[HSE06 on r2SCAN geometries] SiC (F-43m), Nb on Si's site at the C core of the 30° Shockley partial, Burgers vector 1/6⟨112⟩, line along ⟨110⟩, glide plane (111), core structure: glide set, with its core atoms paired along the line, one defect per 12.3 Å of line (remark: the same calculation in r2SCAN missed its lab check in Si): binding energy to the dislocation (positive = attractive) at a Fermi level 0.53 eV above the VBM = 0.94 eV, binding energy to the dislocation (positive = attractive) at a Fermi level 2.23 eV above the VBM = 1.89 eV
[r²SCAN] TaTiN2 (I4_1/amd, no. 141), O bound to the N vacancy, O, neighbours: 3×Ta, 3×Ti, 2×N (remark: the real crystal is probably full of vacancies, unlike this ideal one): lowest of the three local vibrational mode energies of O (host atoms fixed) = 36 meV, second-lowest of the three local vibrational mode energies of O (host atoms fixed) = 41 meV, vibrational quantum hν of O in a rigid host (stiffest of three modes) = 42 meV
[collision-limit rate theory on PBE0-D3(BJ)//ωB97X-D3(BJ)] metathesis reaction Zr(CH3)2F2 + Al(CH3)3 → Zr(CH3)3F + Al(CH3)2F in the gas phase (remark: not checked against measurements; no saddle was found, and the real rate may be far lower): upper bound on log10 k_HPL at 100 °C (k in cm³/molecule/s) = -13.9, upper bound on log10 k_HPL at 200 °C (k in cm³/molecule/s) = -12.8, upper bound on log10 k_HPL at 300 °C (k in cm³/molecule/s) = -12.1, upper bound on log10 k_HPL at 400 °C (k in cm³/molecule/s) = -11.6
[r2SCAN molecular dynamics] Si0.5Ge0.5(100)-(2×1), with one Cl on each dimer atom, one impact of a neutral 5 eV H atom, incident along the normal, on a line that passes 0.53 Å from Cl 2.0 Å above the top and 1.22 Å from Ge at the top, slab at 0 K, depths below the host's highest atom, negative above it (remark: one trajectory, not a mean): distance of the incident particle from the nearest target atom 0.3 fs into the simulation = 2.96 Å, distance of the incident particle from the nearest target atom 2.3 fs into the simulation = 2.34 Å, distance of the incident particle from the nearest target atom 4.4 fs into the simulation = 1.73 Å, distance of the incident particle from the nearest target atom 6.4 fs into the simulation = 1.15 Å, distance of the incident particle from the nearest target atom 7.5 fs into the simulation = 0.98 Å, distance of the incident particle from the nearest target atom 9.3 fs into the simulation = 1.26 Å
[HISS] an O vacancy with added N near the interface of amorphous Hf0.5Zr0.5O2 on amorphous SiO2, 1.2 Å into the amorphous Hf0.5Zr0.5O2 from interface 1 (remark: one site in one model; a nearby site is lower; a lower state of another sort isn't counted; a lower structure may be missing; the defect moves or rebonds away from this site; includes a wider rearrangement of the stack; its depth differs with its charge; not checked against measurements): nitrogen binding energy (positive when bound, relative to the free atom) for a charge-conserving reaction at q = +2 = 2.24 eV
[DD-PBE0 on HSE06 geometries] MgO (Fm-3m), Fe on Mg's site, charge 0, spin 2, about C2h symmetry, nucleus: Fe with 6 O at 2.12 to 2.15 Å, part of the defect and with the most spin: Voronoi atomic spin population ρ = 3.708 electrons
[ωB97M-V//ωB97X-D3(BJ)] metathesis reaction AlH(CH3)2 + SiH(CH3)3 → AlH2(CH3) + Si(CH3)4 in the gas phase (remark: not checked against measurements): molar reaction enthalpy ΔrH at T = 298 K = -2.6 kJ mol⁻¹, ΔG_rxn (100 °C, 1 bar) = 5.9 kJ mol⁻¹, ΔG_rxn (200 °C, 1 bar) = 7.8 kJ mol⁻¹, ΔG_rxn (300 °C, 1 bar) = 9.5 kJ mol⁻¹, ΔG_rxn (400 °C, 1 bar) = 11.1 kJ mol⁻¹
[r2SCAN-D4/SMD//B3LYP-D4] Si–O bond cleavage in SiH2(GeH3)-OH (a cluster model of SiGe) by HF in aqueous solution, with 3 extra explicit water molecules and 1 M etchant, via an associative route (remark: this method missed its lab check; the change with temperature is unreliable): per-bond log10 TST rate (rate in s⁻¹) for 1 M etchant at T = 80 °C = 4.0
[r²SCAN] amorphous phase of In-Ga-Zn-O with 3:2:1 cation stoichiometry, H atom (neighbours Zn at 1.85 Å (which has 4 O), In at 1.87 Å (4 O); nearest O at 2.51 and 2.54 Å) at interstitial H (charge -1; as H on metal; nearest metals Zn at 1.8 Å, In at 1.9 Å, Ga at 2.6 Å, Ga at 3.0 Å and In at 3.0 Å) (remark: such values missed their lab check, which had only other elements; a learned potential made the glass; usually not the lowest form at this charge): quadrupolar coupling C_Q(²H) = 0.039 MHz, asymmetry parameter η of the electric field gradient tensor = 0.31
[r2SCAN ΔSCF on r2SCAN+rVV10 geometries] monoclinic HfO2(-111) fluorinated to 18.3 F atoms/nm², surface Hf atom (bonded to 3 O and 4 F, and to O of the adsorbate; 2.2 Å below the adsorbate-free surface's top heavy atom) beside intact adsorbed W(CO)6, adsorbate coverage of 0.76 per nm² (remark: its lab check passed, but had no case like this; the surface is metastable, as it has a lower form; a bond of the surface opens; less sure, as electrons probably drifted into a level that the hole pulls down; less sure for a transition metal in a compound): EB(Hf 4f7/2) − EB(substrate Hf 4f7/2) = 0.90 eV, core-hole screening contribution to the Hf 4f7/2 BE shift relative to the substrate signal = 0.08 eV
[rev-vdW-DF2] ScBr3 adsorbed on Al/Sc-terminated Al3Sc(111) precovered with 16.4 Al per nm², 1.16 nm² cell (remark: this method missed its lab check on clean surfaces; the surface itself rearranges): adsorption energy (negative values indicate binding) = -2.94 eV, ΔΔE_ads vs. clean surface (positive = weaker binding) = 0.27 eV
[rev-vdW-DF2 on r2SCAN+rVV10 geometries] amorphous phase of WO3, reaction W-O + H2S → W-SH + H-O of one molecule with one W-O bond, a single typical 1.81 Å bond between the attacked W (bound to 4 O) and the leaving O (bound to 2 W, bond angle 124°) (remark: the same calculation in r2SCAN+rVV10 missed its lab check on reaction energies; a learned potential made the glass; its cells are open ones, with large voids; the search is unsure in glasses with a metal; the attacked bond doesn't fully break): reaction energy ΔE referenced to the isolated molecule and the bare glass, negative if favorable = 0.31 eV